Within PBEsol, tetragonal tin platinum oxide (SnPtO4) (I4_1md) is found to have a lowest zone-center optical phonon frequency (negative if imaginary) of -51.06 cm^-1. Within PBEsol, YSc5WO12 (P1) (-2% biaxial strain in the (001) plane) is found to have a lowest zone-center optical phonon frequency (negative if imaginary) of 131.3 cm^-1, an average electronic part of the relative permittivity of 5.171 and a directionally averaged long-wavelength refractive index of 2.274. 3R-MoSe2 (R3m) (+1.5% strain along [11-20], no Poisson relaxation) was studied in GFN1-xTB (tight binding), where its lowest zone-center optical phonon frequency (negative if imaginary) equals 128.4 cm^-1. Within rVV10, NbOClBr2 (C2) (-2.4% uniaxial strain along [100]) is found to have a lowest zone-center optical phonon frequency (negative if imaginary) of 42.18 cm^-1. Within r2SCAN, rhombohedral CdAg2GeCl6 (R3) (in the unit cell of Ag2PbGeCl6) is found to have a lowest zone-center optical phonon frequency (negative if imaginary) of 18.59 cm^-1, an average electronic part of the relative permittivity of 3.711 and a directionally averaged long-wavelength refractive index of 1.926. tetragonal tin silicide (Sn3Si7) (I-4m2) was studied in r2SCAN, where its lowest zone-center optical phonon frequency (negative if imaginary) equals 38.48 cm^-1. Within PBEsol, tetragonal W2Pt intermetallic (I4/mcm) (in the unit cell of W2Co) is found to have a lowest zone-center optical phonon frequency (negative if imaginary) of 94.37 cm^-1. Within HSE06, rhombohedral Ta2PtCu3 intermetallic (R-3m) is found to have a lowest zone-center optical phonon frequency (negative if imaginary) of 60.13 cm^-1.